CoAgLiF<sub>6</sub> (P4<sub>2</sub>nm)
functional: r2SCAN meta-GGA
E<sub>f</sub>: -2.10 eV per atom

TiH (Ibam)
functional: r2SCAN meta-GGA
E<sub>f</sub>: -0.39 eV per atom

GeSi<sub>2</sub>O<sub>6</sub> (I-42m)
functional: r2SCAN meta-GGA
E<sub>f</sub>: -2.56 eV per atom

Rh<sub>2</sub>GdSi<sub>2</sub> (I4/mmm)
functional: DFT (PBE)
E<sub>f</sub>: -1.11 eV per atom

PdMn<sub>2</sub>Sr<sub>2</sub>Sb<sub>4</sub> (P4mm)
functional: r2SCAN meta-GGA
E<sub>f</sub>: -0.74 eV per atom

Na2BeNF (P63/mmc)
functional: r2SCAN meta-GGA
E<sub>f</sub>: -1.55 eV per atom

Cr2VO3(OH)3 (Pmn21)
functional: r²SCAN+U+rVV10
E<sub>f</sub>: -1.96 eV per atom

Ti<sub>2</sub>Ac<sub>2</sub>O<sub>7</sub> (Cmc2<sub>1</sub>)
functional: r2SCAN meta-GGA
E<sub>f</sub>: -3.64 eV per atom

MgI<sub>2</sub>O<sub>7</sub> (C2)
functional: r2SCAN meta-GGA
E<sub>f</sub>: -0.76 eV per atom

MgTiSeCl3 (P21/m)
functional: r²SCAN+U+rVV10
E<sub>f</sub>: -1.83 eV per atom

Yb<sub>3</sub>S<sub>2</sub>F<sub>4</sub> (I4/mmm)
functional: DFT (PBE)
E<sub>f</sub>: -3.03 eV per atom

GaO (C2/m)
functional: r2SCAN meta-GGA
E<sub>f</sub>: -1.62 eV per atom

Cu2Pd3F10 (P21/c)
functional: r2SCAN meta-GGA
E<sub>f</sub>: -1.56 eV per atom

Ni<sub>13</sub>Li<sub>5</sub>O<sub>18</sub> (I4<sub>1</sub>/amd)
functional: r²SCAN+U
E<sub>f</sub>: -1.36 eV per atom

Be<sub>3</sub>MgKF<sub>9</sub> (R3)
functional: r2SCAN meta-GGA
E<sub>f</sub>: -3.51 eV per atom

NbTaCs<sub>2</sub>Te<sub>6</sub> (Fm-3m)
functional: r2SCAN meta-GGA
E<sub>f</sub>: -0.54 eV per atom